Calculated properties

La4MgSi3O13 [P63] by DFT-r2SCAN => density 5.23 g/cm³, energy above competing phases -4 meV/atom, cohesive energy 6.75 eV/atom